DFT results

When Zn on C's site in 4H-SiC [P63mc] (4H polytype, hexagonal (h) C site, charge +1, 3 unpaired electrons, no free-carrier scattering, averaged over directions) is calculated with PBEsol (partly with r²SCAN force constants) + T-matrix and Boltzmann transport (remark: the same calculation in r2SCAN missed its lab check on dopants that give free carriers; the defect's scattering is probably a little low; leaves out scattering by the defect's spin or reorientation; rough, as it's largely extrapolated to long waves; from a small supercell, whose images affect the defect strongly), the lattice thermal conductivity κL (300 K, 1e21 defects/cm³) is 57.1 W m⁻¹ K⁻¹.